First-principles data

Task: estimate the PET-OMat-S (machine-learned potential) result for Al2C4Ti3W3 in P3m1, #156.
Answer: wavenumber of the lowest-lying optical phonon at the Brillouin zone centre (negative if imaginary) 51.58 cm-1